Calculated properties

gas-phase reaction AlH2(NHMe) → AlH3 + HN=CH2 by transition-state theory on ωB97M-V//PBE0-D3(BJ) (remark: not checked against measurements; the saddle lies below the separated products) => log10 of the high-pressure rate constant in s⁻¹ (200 °C) -5.2, log10 of the high-pressure rate constant in s⁻¹ (300 °C) -2.0, log10 of the high-pressure rate constant in s⁻¹ (400 °C) 0.2
the gas-phase reaction AlMe2(vinyl) → AlHMe2 + C2H2 by transition-state theory on ωB97M(2)//PBE0-D3(BJ) (remark: not checked against measurements) => log10 of the high-pressure rate constant in s⁻¹ (200 °C) -9.2, log10 of the high-pressure rate constant in s⁻¹ (300 °C) -5.2, log10 of the high-pressure rate constant in s⁻¹ (400 °C) -2.4
the gas-phase reaction Ag(NEtMe) → Ag(NHMe) + C2H4 by transition-state theory on r2SCAN-D4//PBE0-D3(BJ) (remark: not checked against measurements; the program warned about an electronic state) => log10 of the high-pressure rate constant in s⁻¹ (200 °C) -7.5, log10 of the high-pressure rate constant in s⁻¹ (300 °C) -3.9, log10 of the high-pressure rate constant in s⁻¹ (400 °C) -1.3
gas-phase reaction SiH3(tBu) → SiH4 + Me2C=CH2 by transition-state theory on PBE0-D3(BJ) (remark: not checked against measurements) => log10 of the high-pressure rate constant in s⁻¹ (200 °C) -24.9, log10 of the high-pressure rate constant in s⁻¹ (300 °C) -18.2, log10 of the high-pressure rate constant in s⁻¹ (400 °C) -13.5